BaAgCuS<sub>2</sub> (barium silver copper sulfide) [I-4m2] | hybrid DFT (HSE06) | theoretical band gap 1.99 eV
Ag<sub>2</sub>In<sub>2</sub>GeS<sub>6</sub> [Cc] | DD-RSH-CAM with spin-orbit coupling | theoretical band gap 2.54 eV [experimental value: optical gap = 2.0 eV (single crystal, 200 K)]
Ca<sub>5</sub>Si<sub>2</sub>N<sub>6</sub> [C2/m] | hybrid DFT (HSE06) | theoretical band gap 3.45 eV
Cr2OCl2 [C2/m] | r2SCAN+U | theoretical band gap 1.63 eV
post-perovskite magnesium metasilicate | hybrid DFT (HSE06) | theoretical band gap 7.10 eV [experimental value: MgSiO3 (enstatite, Pbca): band gap = 8.8 eV (300 K, normal-incidence specular reflectance)]
LaRh3In2 [P6/mmm] | DFT (r2SCAN) | theoretical band gap 0.00 eV
Si<sub>2</sub>B<sub>2</sub>O<sub>7</sub> [C2] | DFT (r2SCAN) | theoretical band gap 6.42 eV
vanadium(III) oxyfluoride [Pmn2<sub>1</sub>] | PBE+U | theoretical band gap 0.88 eV